Simulation summary

We ran HSE on Mg on Ga's site next to a vacancy of P in zinc-blende GaP (F-43m) (charge +1, spin 1/2, about C3v symmetry, nucleus: P with 4 Ga at 2.36 to 2.37 Å, 5.78 Å from the atom with the most spin, mean of 3 alike) (remark: this charge is never the stable one; the isotropic part lacks core polarization) and found that its weakest principal phosphorus-31 hyperfine coupling is 6.14 MHz, its ³¹P A-tensor principal component of second-largest magnitude is 6.30 MHz and its ³¹P principal hyperfine coupling constant (largest in magnitude) is 14.1 MHz.